DFT-HSE06 run on C interstitial defect in the vicinity of the nitrided SiO2/4H-SiC{0001} polar-face interface, 2.2 Å into the amorphous SiO2 from interface 2, the C face, (000-1), of 4H-SiC against nitrided SiO2, bonded to 1 O + 1 Si at charge +2, bonded to 1 O + 2 Si at charge -2 (remark: one site in one model) finished: total spin magnetisation in charge state +2 = 0.00 μB, shortest bond length of the C atom, to O, charge state +2 = 1.110 Å, Q(C) from IAO analysis, charge state +2 = 0.33 e
DFT-HSE06 run on Si-Si + Cl complex at a regular bond near the nitrided SiO2/Si(001) interface, depth in Si = 1.2 Å, relative to interface 1 (remark: one site in one model) finished: total spin magnetisation in charge state -1 = 0.00 μB, shortest bond length of the Cl atom, to Si, charge state -1 = 2.489 Å, Q(Cl) from IAO analysis, charge state -1 = -0.50 e
DFT-HSE06 run on an As vacancy with added 2 F near the interface of Al2O3 on cation-terminated In0.5Ga0.5As(001), 2.0 Å into the In0.5Ga0.5As from interface 1, the upper cation-terminated (001) face of In0.5Ga0.5As against Al2O3 (remark: one site in one model) finished: total spin magnetisation in charge state -1 = 0.00 μB
DFT-HSE06 run on C on O's site with added H near the interface of amorphous SiO2 on amorphous InGaZnO4, 2.5 Å into the amorphous InGaZnO4 from interface 2 (remark: one site in one model; the passivant doesn't stay bonded at the defect) finished: total spin magnetisation in charge state +7 = 0.00 μB
DFT-HSE06 run on a Ge vacancy near the interface of SiO2 on Si0.75Ge0.25(110) strained to Si, 2.8 Å into the Si0.75Ge0.25 from interface 1, at a site bonded to 4 Si (remark: one site in one model; the defect moves or rebonds away from this site) finished: total spin magnetisation in charge state +2 = 0.00 μB, shortest Si···Si separation across the vacancy, charge state +2 = 2.33 Å
DFT-HSE06 run on C on O's site with added H near the interface of amorphous HfO2 on amorphous InGaZnO4, 3.1 Å into the amorphous InGaZnO4 from interface 1 (remark: one site in one model; its depth differs with its charge) finished: total spin magnetisation in charge state +2 = 1 μB, Hirshfeld spin moment of the C atom carrying the most spin, charge state +2 = 0.55 μB
DFT-HSE06 run on interfacial N dangling bond backed by two Ga and one Al, with F added, in Si3N4 on the polar faces of Al0.25Ga0.75N, 1.1 Å from the Si3N4/N-face Al0.25Ga0.75N(000-1) interface (interface 2), on the Al0.25Ga0.75N side (remark: one site in one model) finished: total spin magnetisation in charge state 0 = 0.00 μB, shortest bond length of the F atom, to N, charge state 0 = 1.439 Å, Q(F) from IAO analysis, charge state 0 = -0.23 e